Calculations on thermal ALD of MoSi2 on Mo/Si-terminated tetragonal MoSi2(110) from MoF6, then SiHCl3, then H2 (doses: 10 Pa for 2 s then 100 Pa for 10 s then 100 Pa for 10 s, with 5 s purges) with a mean-field microkinetic model on rev-vdW-DF2 (worse than guessing on published processes) (remark: this model missed its lab check; some by-products' volatility is assumed; saturation is unsure, as dense layers rebuild the surface; by-products leave only because the model's crowding weakens their binding; self-limited growth; the amount may depend on the film's assumed reach; the outcome rests on a by-product's vapour pressure, which is very unsure) yield a net growth per cycle of molybdenum at a deposition temperature of 100 °C of 3.1 atoms/nm² and a net growth per cycle of silicon at a deposition temperature of 100 °C of 6.3 atoms/nm².
With a mean-field microkinetic model on rev-vdW-DF2 (worse than guessing on published processes), we obtain for thermal ALD of Mo2N on Mo/N-terminated β-Mo2N(001) from MoH2Cp2, then N2H4 (doses: 10 Pa for 2 s then 100 Pa for 10 s, with 5 s purges) (remark: this model missed its lab check; the model lacks some of a nitride's states, so a lack of growth may be false; the precursor already loosens a ligand as it lands; the model has no sink for the precursor's carbon, so any that stays limits growth; saturation is unsure, as dense layers rebuild the surface; no growth of Mo2N, with solid C favoured; that may be false, as this functional puts deposition too far uphill) a net growth per cycle of molybdenum at a deposition temperature of 100 °C of 0.00 atoms/nm², a net growth per cycle of nitrogen at a deposition temperature of 100 °C of 0.00 atoms/nm², a net growth per cycle of molybdenum at a deposition temperature of 200 °C of 0.00 atoms/nm², a net growth per cycle of nitrogen at a deposition temperature of 200 °C of 0.00 atoms/nm², a net growth per cycle of molybdenum at a deposition temperature of 300 °C of 0.00 atoms/nm² and a net growth per cycle of nitrogen at a deposition temperature of 300 °C of 0.00 atoms/nm².